DFT results

SOGGA run on tetragonal SmLa₂O₄Cl (P4/mmm) finished: magnetic moment per atom = 0.62 Bohr magnetons per atom
PBEsol run on CaPt4In2Sn (R-3m) finished: ρ = 13.28 g cm⁻³, mean NN distance = 2.744 Å, lattice parameter a = 4.691 Å, c-axis length = 23.01 Å, avg. 1NN shell distance (Pt site) = 2.971 Å
PET-OMat-S (machine-learned potential) run on tetragonal TaTiPt₂ (P4/mmm) finished: lowest zone-centre optic mode frequency (negative when imaginary) = -93.41 cm-1
HSE06 run on tetragonal Fe₅CoRh₂ (I4/mmm), under biaxial strain of -2.25% in the (001) plane finished: electronic density of states near the Fermi level (within about 0.2 eV) = 0.186 states/eV per atom, spin polarisation near the Fermi level = 6.56 %, maximum site-projected spin moment = 3.385 μB, E_strained − E_unstrained = 12.96 meV atom⁻¹, mean in-plane stress (negative in compression) = -6.856 GPa
r2SCAN run on cubic Ba₂IrO₆ (Fm-3m) finished: mean atomic volume = 15.2 A^3/atom
r2SCAN run on orthorhombic V₅In (Cmmm) finished: lattice parameter a = 4.460 Å, lattice constant b = 12.49 Å, c-axis length = 3.119 Å, ρ = 7.061 g cm⁻³, mean NN distance = 2.508 Å
PBEsol+D3 run on Ag2ZnSiS4 (Pc), at 1.5 GPa finished: electron effective mass = 0.20 m0
PBEsol run on Pb3Sn3S2Te4 (P4mm) finished: lattice parameter a = 4.406 Å, c-axis length = 18.52 Å, ρ = 7.170 g cm⁻³, mean NN distance = 2.977 Å